Simulation summary

PbAgBr4 (P21/c) by r²SCAN+rVV10 => bandgap calculated with spin–orbit coupling (SOC) 0.00 eV